Simulation summary

A platinum-for-iron substitution (PtFe) (12-fold site) in Al$_8$Fe$_5$ in I$\bar{4}$3m, cubic (sublattice concentration 1/10) was studied in r2SCAN+rVV10 (remark: doubtful: it includes the strain energy of another functional's geometry), where its energy of substitution equals -1.08 eV.
A neutral Tl-on-Cs antisite in CsMgTlF4 in I4mm (35-atom cell) was studied in vdW-DF2, where its calculated largest eigenvalue gap in the neighborhood of the Fermi level equals 4.328 eV and its calculated energy gap between occupied and unoccupied states equals 4.328 eV.
Sc$_5$SiSeS$_4$ in C2/m, monoclinic was studied in DFT-r2SCAN, where its theoretical density equals 3.425 g/cm3, its mean nearest-neighbour distance equals 2.622 Å, its unit-cell parameter a equals 11.91 Å, its b-axis lattice constant equals 5.255 Å, its cell length c equals 7.517 Å and its lattice angle β of the conventional cell equals 108.5 degrees.
A lead-for-tin substitution (PbSn) in SnGa$_2$Sc$_5$ in Fmmm, orthorhombic (sublattice concentration 1/4) was studied in DFT-r2SCAN, where its energy of substitution equals 0.36 eV.
Within DFT-HSE06, Ti4Ni5Ag3Al4 in P-43m is found to have a cell volume per atom of 14.0 Å3/atom.
Os$_2$PO$_5$ in I4$_1$/amd, tetragonal was studied in MACE-MPA-0 (machine-learned potential), where its cell volume per atom equals 11.9 Å3/atom.
Within PET-MAD-S 1.6+D3(BJ) (machine-learned potential), Al$_2$In$_2$CaSrTe$_4$Se$_4$ in P2, monoclinic is found to have a heat of formation of -1.10 eV per atom.
Sr$_3$SSe$_2$ in P$\bar{3}$m1, trigonal was studied in DFT-PBEsol, where its θ$_D$ from elastic constants equals 286.4 K.
A neutral tantalum-site vacancy (VTa) in Al$_4$TaHf in F$\bar{4}$3m, cubic (calculated in a cell of 24 atoms) was studied in DFT-HSE06, where its density of states N(E) averaged over approximately E$_F$ ± 0.4 eV equals 0.400 states/eV per atom.
Within BLYP, Al$_2$ScYN$_4$ in R3m, rhombohedral is found to have a calculated largest eigenvalue gap in the neighborhood of the Fermi level of 0.448 eV and a calculated energy gap between occupied and unoccupied states of 0.448 eV.
Within DFT-r2SCAN, a magnesium-for-strontium substitution (MgSr) in Pd$_2$PtSrAs in C2/m, monoclinic (sublattice concentration 1/6) is found to have a unit-cell parameter a of 8.285 Å, a b-axis lattice constant of 8.282 Å, a cell length c of 5.594 Å, an average distance from the dopant site to its 16 nearest neighbors of 3.270 Å and a ΔV/V (per-atom volumes) of -2.009 %.
Within AM05, In$_3$Pd in Cmcm, orthorhombic is found to have a density of states N(E) averaged over approximately E$_F$ ± 0.4 eV of 0.352 states/eV per atom.
A molybdenum-for-germanium substitution (MoGe) in Hf$_5$Ge$_3$ in P6$_3$/mcm, hexagonal (sublattice concentration 1/12) was studied in DFT-PBEsol, where its density of states N(E) averaged over approximately E$_F$ ± 0.4 eV equals 0.578 states/eV per atom.
A silicon-for-aluminum substitution (SiAl) in AlY$_3$N in Pm$\bar{3}$m, cubic (sublattice concentration 1/8) was studied in DFT-r2SCAN, where its energy of substitution equals -0.01 eV.
Pd$_6$Fe$_2$V in Fmmm, orthorhombic was studied in MACE-MPA-0 (machine-learned potential), where its heat of formation equals -0.18 eV per atom.
Within DFT-r2SCAN, neutral interstitial niobium (Nb$_\text{i}$) in Nb$_5$HfC$_4$ in P$\bar{1}$, triclinic (30-atom supercell, elemental reference states) is found to have a ΔE$_f$ of 5.19 eV.